DFT results

## pristine β-Si3N4(0001), surface Si atom (bonded to 3 N, and to I of the adsorbate; 0.4 Å below the adsorbate-free surface's top heavy atom; one of 2 alike) beside intact adsorbed SiH2I2, 0.67 nm⁻² coverage
r2SCAN+rVV10 results
remark: the surface is metastable, as it has a lower form; at best metastable, as a reacted form is lower
shortest bond length Si-N: 1.61 Å
longest bond length Si-N: 1.76 Å
bond length Si-I (to the adsorbate): 2.74 Å

## p(2×2)-O/Ir(111) (0.25 ML, fcc hollow), Si atom (in C4H12N2Si; bonded to 2 N, and to O and Ir of the surface) of reacted SiH2(NMe2)2 (split into C4H12N2Si (on Ir and O), H (on O) and H (on Ir)), 0.98 nm⁻² coverage
r2SCAN+rVV10 results
remark: other products may be lower
shortest bond length Si-N: 1.71 Å
longest bond length Si-N: 1.83 Å
bond length Si-O (to the surface): 1.70 Å
bond length Si-Ir (to the surface): 2.30 Å
height above the adsorbate-free surface's top heavy atom: 1.0 Å